* amorphous oxide with a metal composition of In:Ga:Zn = 2:1:2, In atom (neighbours O at 2.03, 2.07, 2.08 and 2.11 Å; nearest metal Ga at 3.32 Å; 2.54 Å from the defect) at interstitial H (charge +1; as a hydroxyl; nearest metals In at 2.5 Å, In at 2.5 Å, In at 2.7 Å, Zn at 3.0 Å and In at 3.3 Å): HSE06 ΔSCF on r²SCAN geometries (remark: not checked against measurements; a learned potential made the glass; without the cell's charged background, about 0.2 eV higher per unit of positive charge) In 3d chemical shift in binding energy, referenced to the average of all In sites in the defect-free film 0.66 eV
* amorphous indium-gallium oxide (3:1 In:Ga), In atom (with a share of the trapped electrons; neighbours O at 2.09, 2.15, 2.16 and 2.27 Å; nearest metal In at 2.87 Å; 1.8 Å from the defect) at an O vacancy (charge 0; the missing O was bonded to 3 In and 1 Ga; nearest metals In at 1.8 Å, In at 2.0 Å, Ga at 2.1 Å, In at 2.7 Å and Ga at 3.7 Å): LAK ΔSCF on r²SCAN geometries (remark: not checked against measurements; a learned potential made the glass; it may ionize in a larger cell) In 3d chemical shift in binding energy, referenced to the average of all In sites in the defect-free film -0.58 eV
* amorphous oxide with a metal composition of In:Ga:Zn = 10:1:1, In atom (neighbours O at 2.12, 2.13, 2.13 and 2.15 Å; H at 1.95 Å; nearest metal In at 3.33 Å; 1.95 Å from the defect) at an O vacancy holding one H (charge +1; as H on metal; the missing O was bonded to 4 In; nearest metals In at 2.1 Å, In at 2.1 Å, In at 2.5 Å, In at 2.9 Å and Zn at 3.7 Å): r²SCAN ΔSCF (remark: not checked against measurements; a learned potential made the glass; without the cell's charged background, about 0.2 eV higher per unit of positive charge) In 3d chemical shift in binding energy, referenced to the average of all In sites in the defect-free film 0.44 eV
* amorphous oxide with a metal composition of In:Ga:Zn = 3:1:1, nearest metal to an H on metal at an O vacancy holding one H (charge -1; with two electrons trapped on metals): HSE06 ΔSCF on r²SCAN geometries (remark: not checked against measurements; a learned potential made the glass; without the cell's charged background, about 0.2 eV higher per unit of positive charge; most sites may ionize in a larger cell; some sites include a lasting rearrangement of the glass; most sites are probably less stable than at charge +1) average In 3d BE shift for the 4 sites with 4 O and 1 H nearest neighbors (vs. the In mean in the defect-free film) -0.06 eV, average In 3d BE shift for the 6 sites with 5 O and 1 H nearest neighbors (vs. the In mean in the defect-free film) -0.03 eV
* amorphous indium-gallium oxide (2:1 In:Ga), In atom (with a share of the trapped electrons; neighbours O at 2.16, 2.18, 2.25, 2.39 and 2.46 Å; nearest metal In at 2.81 Å; 3.01 Å from the defect) at interstitial H (charge -1; as a hydroxyl; nearest metals Ga at 2.4 Å, In at 2.5 Å, In at 2.6 Å, In at 2.6 Å and In at 2.9 Å): LAK ΔSCF on r²SCAN geometries (remark: not checked against measurements; a learned potential made the glass; it may ionize in a larger cell; metals trap two of the electrons, and in HSE06 such forms are almost never as stable as charge +1; without the cell's charged background, about 0.2 eV higher per unit of positive charge) In 3d chemical shift in binding energy, referenced to the average of all In sites in the defect-free film -0.37 eV
* InGaZnO4 (amorphous), In atom (with a share of the trapped electrons; neighbours O at 2.14, 2.18 and 2.33 Å; nearest metal Zn at 2.70 Å; 1.86 Å from the defect) at an O vacancy holding one H (charge -1; as H on metal; the missing O was bonded to 1 In, 1 Ga and 1 Zn; nearest metals Zn at 1.7 Å, In at 1.9 Å, Ga at 2.3 Å, Ga at 2.6 Å and Ga at 3.1 Å): HSE06 ΔSCF on r²SCAN geometries (remark: not checked against measurements; a learned potential made the glass; it may ionize in a larger cell; metals trap two of the electrons, and in HSE06 such forms are almost never as stable as charge +1; without the cell's charged background, about 0.2 eV higher per unit of positive charge) In 3d chemical shift in binding energy, referenced to the average of all In sites in the defect-free film -0.90 eV
* amorphous In-Ga-Zn oxide (In:Ga:Zn = 3:2:1), In atom (with a share of the trapped electrons; neighbours O at 2.05, 2.09 and 2.23 Å; nearest metal Ga at 2.62 Å; 2.1 Å from the defect) at an O vacancy holding one H (charge -1; as H on metal; the missing O was bonded to 2 In, 1 Ga and 1 Zn; nearest metals Ga at 2.1 Å, In at 2.1 Å, Zn at 2.5 Å, In at 2.5 Å and In at 3.6 Å): HSE06 ΔSCF on r²SCAN geometries (remark: not checked against measurements; a learned potential made the glass; metals trap two of the electrons, and in HSE06 such forms are almost never as stable as charge +1; includes a lasting rearrangement of the glass; without the cell's charged background, about 0.2 eV higher per unit of positive charge) In 3d chemical shift in binding energy, referenced to the average of all In sites in the defect-free film -0.16 eV
* amorphous In-Zn oxide (In:Zn = 1:2), In atom (with a share of the trapped electrons; neighbours O at 2.11, 2.25 and 2.30 Å; nearest metal Zn at 2.88 Å; 2.44 Å from the defect) at interstitial H (charge -1; as a hydroxyl; nearest metals Zn at 2.3 Å, In at 2.4 Å, Zn at 2.5 Å, Zn at 2.6 Å and In at 3.1 Å): r²SCAN ΔSCF (remark: not checked against measurements; a learned potential made the glass; it may ionize in a larger cell; metals trap two of the electrons, and in HSE06 such forms are almost never as stable as charge +1; includes a lasting rearrangement of the glass; without the cell's charged background, about 0.2 eV higher per unit of positive charge) In 3d chemical shift in binding energy, referenced to the average of all In sites in the defect-free film -0.47 eV
* In2O3 (amorphous), metal with a share of the trapped electrons at an O vacancy holding one H (charge -1; with two electrons trapped on metals): HSE06 ΔSCF on r²SCAN geometries (remark: not checked against measurements; a learned potential made the glass; without the cell's charged background, about 0.2 eV higher per unit of positive charge; most sites may ionize in a larger cell; some sites aren't minima in HSE06; some sites include a lasting rearrangement of the glass; most sites are probably less stable than at charge +1) In 3d BE shift vs. the defect-free film's In mean (average of 17 In sites) -0.36 eV, min. ΔBE(In 3d) (17 In sites, vs. mean In BE of the defect-free film) -0.84 eV, In 3d BE shift vs. the defect-free film's In mean (highest of 17 sites occupied by In) 0.05 eV, ΔEB(In 3d) relative to the In average in the defect-free film (mean of the 3 sites coordinated to 3 O) -0.43 eV, ΔEB(In 3d) relative to the In average in the defect-free film (mean of the 8 sites coordinated to 4 O) -0.41 eV, ΔEB(In 3d) relative to the In average in the defect-free film (mean of the 5 sites coordinated to 5 O) -0.28 eV
* amorphous In-Ga-Zn oxide (In:Ga:Zn = 1:4:1), In atom (neighbours O at 2.07, 2.09, 2.15, 2.25, 2.30, 2.35 and 2.50 Å; nearest metal Ga at 3.00 Å), defect-free, quenched sample 5: LAK ΔSCF on r²SCAN geometries (remark: not checked against measurements; a learned potential made the glass) In 3d chemical shift in binding energy, referenced to the average of all In sites in the defect-free film -0.50 eV
* amorphous oxide with a metal composition of In:Ga:Zn = 3:1:2, In atom (with a share of the trapped electrons; neighbours O at 2.12, 2.13, 2.14 and 2.29 Å; nearest metal Ga at 2.64 Å; 1.69 Å from the defect) at an O vacancy (charge 0; the missing O was bonded to 2 In, 1 Ga and 1 Zn; nearest metals In at 1.7 Å, Ga at 1.8 Å, In at 2.7 Å, Zn at 2.7 Å and Ga at 3.6 Å): LAK ΔSCF on r²SCAN geometries (remark: not checked against measurements; a learned potential made the glass) In 3d chemical shift in binding energy, referenced to the average of all In sites in the defect-free film -0.66 eV
* amorphous oxide with a metal composition of In:Ga:Zn = 1:2:1, In atom (neighbours O at 2.06, 2.12, 2.18, 2.31 and 2.63 Å; H at 1.76 Å; nearest metal Ga at 3.12 Å; 1.76 Å from the defect) at an O vacancy with two H 2.2 and 4.7 Å away (charge +2; as one H on metal and a hydroxyl; the missing O was bonded to 2 In, 1 Ga and 1 Zn; the metals nearest to the vacant site are Zn at 2.0 Å, Ga at 2.1 Å, In at 2.5 Å, In at 2.9 Å and Ga at 3.2 Å): LAK ΔSCF on r²SCAN geometries (remark: not checked against measurements; a learned potential made the glass; without the cell's charged background, about 0.2 eV higher per unit of positive charge) In 3d chemical shift in binding energy, referenced to the average of all In sites in the defect-free film 0.08 eV
* amorphous indium-zinc oxide (2:1 In:Zn), In atom (with a share of the trapped electrons; neighbours O at 2.14, 2.15 and 2.22 Å; nearest metal Zn at 2.69 Å; 3.23 Å from the defect) at an O vacancy holding one H (charge -1; as H on metal; the missing O was bonded to 2 In and 2 Zn; nearest metals Zn at 2.1 Å, Zn at 2.2 Å, In at 2.5 Å, In at 2.5 Å and In at 3.2 Å): r²SCAN ΔSCF (remark: not checked against measurements; a learned potential made the glass; the structure isn't a minimum in HSE06; it may ionize in a larger cell; metals trap two of the electrons, and in HSE06 such forms are almost never as stable as charge +1; includes a lasting rearrangement of the glass; without the cell's charged background, about 0.2 eV higher per unit of positive charge) In 3d chemical shift in binding energy, referenced to the average of all In sites in the defect-free film -0.17 eV
* amorphous oxide with a metal composition of In:Ga:Zn = 5:1:3, In atom (with a share of the trapped electrons; neighbours O at 2.14, 2.17, 2.23 and 2.30 Å; nearest metal In at 2.92 Å; 1.81 Å from the defect) at an O vacancy holding one H (charge -1; as H on metal; the missing O was bonded to 4 In; nearest metals In at 1.8 Å, In at 1.9 Å, In at 2.1 Å, In at 2.8 Å and Ga at 3.7 Å): r²SCAN ΔSCF (remark: not checked against measurements; a learned potential made the glass; it may ionize in a larger cell; metals trap two of the electrons, and in HSE06 such forms are almost never as stable as charge +1; without the cell's charged background, about 0.2 eV higher per unit of positive charge) In 3d chemical shift in binding energy, referenced to the average of all In sites in the defect-free film -0.52 eV
* all-amorphous HfO2-on-In2O3 stack, In atom (bonded to 5 O at 2.08 to 2.19 Å; 2.7 Å from the defect's centre; 3.5 Å into the amorphous In2O3 from the interface) at interstitial H (charge +1; 2.1 Å into the amorphous In2O3 from the interface) in a stack: PBEsol ΔSCF on HSE06 geometries (remark: atoms' shifts narrowly missed their lab check; one small model of the interface) EB(In 3d, with defect) − EB(In 3d, same atom without defect) 0.35 eV, initial-state In 3d binding energy shift relative to the same atom in the defect-free structure 0.38 eV, final-state component of the In 3d CLS vs. the same atom in the defect-free cell -0.03 eV
* amorphous oxide with a metal composition of In:Ga:Zn = 2:2:1, metal with a share of the trapped electrons at interstitial H (charge -1; with two electrons trapped on metals): r²SCAN ΔSCF (remark: not checked against measurements; a learned potential made the glass; without the cell's charged background, about 0.2 eV higher per unit of positive charge; some sites may ionize in a larger cell; some sites aren't minima in HSE06; some sites include a lasting rearrangement of the glass; most sites are probably less stable than at charge +1) ΔEB(In 3d) relative to the In average in the defect-free film (mean of the 19 sites coordinated to 4 O) -0.40 eV
* all-amorphous SiO2-on-InGaZnO4 stack, In atom (bonded to 5 O at 2.06 to 2.31 Å; 2.4 Å from the defect's centre; 4.5 Å into the amorphous InGaZnO4 from the interface) at C on O's site with added H (charge +7; 4.5 Å into the amorphous InGaZnO4 from the interface) in a stack: PBEsol ΔSCF on HSE06 geometries (remark: atoms' shifts narrowly missed their lab check; one small model of the interface; includes a wider rearrangement of the stack; an unsure alignment; atoms move off their sites) core-level shift (CLS) of In 3d from its mean binding energy inside the pristine (defect-free) amorphous InGaZnO4 0.84 eV, initial-state component of the In 3d binding-energy shift, referenced to the average peak position inside the pristine a-InGaZnO4 1.03 eV, final-state contribution to the In 3d core-level shift relative to the mean line inside defect-free amorphous InGaZnO4 -0.19 eV
* amorphous oxide with a metal composition of In:Ga:Zn = 2:3:1, In atom (neighbours O at 2.13, 2.14, 2.15, 2.19, 2.25 and 2.41 Å; nearest metal Ga at 3.15 Å; 2.79 Å from the defect) at interstitial H (charge +1; as a hydroxyl; nearest metals Ga at 2.5 Å, In at 2.6 Å, Zn at 2.7 Å, In at 2.8 Å and Ga at 2.8 Å): r²SCAN ΔSCF (remark: not checked against measurements; a learned potential made the glass; without the cell's charged background, about 0.2 eV higher per unit of positive charge) In 3d chemical shift in binding energy, referenced to the average of all In sites in the defect-free film 0.17 eV
* amorphous indium-gallium oxide (1:1 In:Ga), In atom (with a share of the trapped electrons; neighbours O at 2.09, 2.11, 2.16 and 2.56 Å; nearest metal In at 2.79 Å; 4.7 Å from the defect) at interstitial H (charge -1; as a hydroxyl; nearest metals Ga at 2.6 Å, In at 2.7 Å, In at 2.9 Å, In at 2.9 Å and Ga at 2.9 Å): HSE06 ΔSCF on r²SCAN geometries (remark: not checked against measurements; a learned potential made the glass; metals trap two of the electrons, and in HSE06 such forms are almost never as stable as charge +1; without the cell's charged background, about 0.2 eV higher per unit of positive charge) In 3d chemical shift in binding energy, referenced to the average of all In sites in the defect-free film -0.33 eV
* amorphous In-Zn oxide (In:Zn = 5:1), In atom (neighbours O at 2.08, 2.09, 2.12, 2.17 and 2.19 Å; nearest metal Zn at 3.26 Å; 2.47 Å from the defect) at an O vacancy (charge +2; the missing O was bonded to 3 In; nearest metals In at 2.5 Å, In at 2.6 Å, In at 2.6 Å, In at 3.4 Å and In at 3.4 Å): r²SCAN ΔSCF (remark: not checked against measurements; a learned potential made the glass; without the cell's charged background, about 0.2 eV higher per unit of positive charge) In 3d chemical shift in binding energy, referenced to the average of all In sites in the defect-free film 0.26 eV
* amorphous oxide with a metal composition of In:Ga:Zn = 2:1:3, In atom (neighbours O at 2.08, 2.08, 2.15, 2.23 and 2.25 Å; nearest metal Ga at 2.91 Å; 2.35 Å from the defect) at an O vacancy (charge +2; the missing O was bonded to 2 In and 1 Zn; nearest metals In at 2.3 Å, In at 2.5 Å, Zn at 2.8 Å, Ga at 2.9 Å and Ga at 3.0 Å): LAK ΔSCF on r²SCAN geometries (remark: not checked against measurements; a learned potential made the glass; without the cell's charged background, about 0.2 eV higher per unit of positive charge) In 3d chemical shift in binding energy, referenced to the average of all In sites in the defect-free film 0.24 eV
* all-amorphous HfO2-on-In3GaZn2O8 stack, In atom (bonded to 5 O at 2.11 to 2.28 Å and 1 N at 2.36 Å; bonded to the added N; 2.7 Å into the amorphous In3GaZn2O8 from the interface) at N on O's site with added H (charge 0; 2.4 Å into the amorphous In3GaZn2O8 from the interface) in a stack: PBEsol ΔSCF on HSE06 geometries (remark: atoms' shifts narrowly missed their lab check; one small model of the interface) core-level shift (CLS) of In 3d from its mean binding energy inside the pristine (defect-free) amorphous In3GaZn2O8 -0.10 eV, initial-state component of the In 3d binding-energy shift, referenced to the average peak position inside the pristine a-In3GaZn2O8 -0.06 eV, final-state contribution to the In 3d core-level shift relative to the mean line inside defect-free amorphous In3GaZn2O8 -0.04 eV
* amorphous In-Zn oxide (In:Zn = 1:3), metal with a share of the trapped electrons at interstitial H (charge -1; with two electrons trapped on metals): r²SCAN ΔSCF (remark: not checked against measurements; a learned potential made the glass; without the cell's charged background, about 0.2 eV higher per unit of positive charge; most sites may ionize in a larger cell; most sites include a lasting rearrangement of the glass; most sites are probably less stable than at charge +1) In 3d BE shift vs. the defect-free film's In mean (average of 25 In sites) -0.52 eV, min. ΔBE(In 3d) (25 In sites, vs. mean In BE of the defect-free film) -0.87 eV, In 3d BE shift vs. the defect-free film's In mean (highest of 25 sites occupied by In) -0.18 eV, ΔEB(In 3d) relative to the In average in the defect-free film (mean of the 7 sites coordinated to 3 O) -0.55 eV, ΔEB(In 3d) relative to the In average in the defect-free film (mean of the 15 sites coordinated to 4 O) -0.53 eV, ΔEB(In 3d) relative to the In average in the defect-free film (mean of the 3 sites coordinated to 5 O) -0.37 eV
* all-amorphous Al2O3-on-In3GaZn2O8 stack, In atom (bonded to 5 O at 2.04 to 2.48 Å; 4.1 Å from the defect's centre; 1.1 Å into the amorphous In3GaZn2O8 from the interface) at an O vacancy with added H (charge +3; 1.2 Å into the amorphous In3GaZn2O8 from the interface) in a stack: PBEsol ΔSCF on HSE06 geometries (remark: atoms' shifts narrowly missed their lab check; one small model of the interface; includes a wider rearrangement of the stack; atoms move off their sites; the passivant doesn't stay bonded at the defect; a final state kept from drawing electrons into an empty level) core-level shift (CLS) of In 3d from its mean binding energy inside the pristine (defect-free) amorphous In3GaZn2O8 1.09 eV, initial-state component of the In 3d binding-energy shift, referenced to the average peak position inside the pristine a-In3GaZn2O8 1.10 eV, final-state contribution to the In 3d core-level shift relative to the mean line inside defect-free amorphous In3GaZn2O8 -0.01 eV
* amorphous indium-gallium oxide (1:5 In:Ga), In atom (neighbours O at 2.14, 2.16, 2.18, 2.18, 2.21 and 2.37 Å; nearest metal Ga at 2.97 Å; 3.99 Å from the defect) at an O vacancy (charge +2; the missing O was bonded to 3 Ga; nearest metals Ga at 1.4 Å, Ga at 2.2 Å, Ga at 2.4 Å, Ga at 3.4 Å and Ga at 3.5 Å): HSE06 ΔSCF on r²SCAN geometries (remark: not checked against measurements; a learned potential made the glass; the structure isn't a minimum in HSE06; includes a lasting rearrangement of the glass; without the cell's charged background, about 0.2 eV higher per unit of positive charge) In 3d chemical shift in binding energy, referenced to the average of all In sites in the defect-free film 0.12 eV
* diamond cubic Si, indium-bismuth pair (InSi–BiSi), charge 0, atom: In with 3 Si at 2.49 Å and 1 Bi at 2.79 Å, part of the defect: r²SCAN ΔSCF (remark: such values missed their lab check, which had only other elements; one k-point can split like atoms by about 0.3 eV) In 3d binding energy minus that of indium substituting for silicon in charge state -1 0.64 eV, In 3d BE shift due to initial-state effects, relative to the In-on-Si defect at q = -1 0.62 eV, final-state contribution to the In 3d core-level shift relative to In on the Si site in charge state -1 0.02 eV
* amorphous oxide with a metal composition of In:Ga:Zn = 1:1:2, In atom (with a share of the trapped electrons; neighbours O at 2.11, 2.14, 2.29 and 2.30 Å; nearest metal Ga at 2.67 Å; 1.62 Å from the defect) at an O vacancy (charge 0; the missing O was bonded to 1 In, 1 Ga and 2 Zn; nearest metals Ga at 1.6 Å, In at 1.6 Å, Zn at 2.7 Å, Zn at 2.9 Å and Ga at 3.1 Å): HSE06 ΔSCF on r²SCAN geometries (remark: not checked against measurements; a learned potential made the glass) In 3d chemical shift in binding energy, referenced to the average of all In sites in the defect-free film -0.23 eV
* zinc-blende InP [F-43m], C on P's site next to a vacancy of P, charge +2, atom: In with 1 C at 2.17 Å, 2 P at 2.55 Å and 1 In at 3.38 Å, 2.2 Å from the defect: r²SCAN ΔSCF (remark: such values missed their lab check, which had only other elements; one k-point can split like atoms by about 0.3 eV) In 3d core-level binding energy shift from the defect-free crystal 0.71 eV, initial-state contribution to the In 3d core-level shift relative to the perfect crystal 0.69 eV, core-hole screening component of the indium 3d XPS chemical shift vs. the defect-free crystal 0.02 eV
* amorphous indium-zinc oxide (1:1 In:Zn), In atom (with a share of the trapped electrons; neighbours O at 2.12, 2.13, 2.14 and 2.24 Å; nearest metal Zn at 2.66 Å; 3.12 Å from the defect) at interstitial H (charge -1; as a hydroxyl; nearest metals In at 2.5 Å, In at 2.7 Å, In at 2.8 Å, In at 2.8 Å and In at 3.1 Å): r²SCAN ΔSCF (remark: not checked against measurements; a learned potential made the glass; it may ionize in a larger cell; metals trap two of the electrons, and in HSE06 such forms are almost never as stable as charge +1; without the cell's charged background, about 0.2 eV higher per unit of positive charge) In 3d chemical shift in binding energy, referenced to the average of all In sites in the defect-free film -0.74 eV
* all-amorphous Al2O3-on-InGaZn4O7 stack, In atom (bonded to 6 O at 2.13 to 2.31 Å; bonded to the added O; 0.7 Å into the amorphous InGaZn4O7 from the interface) at interstitial O (charge 0; 1.4 Å into the amorphous Al2O3 from the interface) in a stack: r²SCAN ΔSCF on HSE06 geometries (remark: atoms' shifts narrowly missed their lab check; one small model of the interface; includes a wider rearrangement of the stack; atoms move off their sites) EB(In 3d, with defect) − EB(In 3d, same atom without defect) -0.03 eV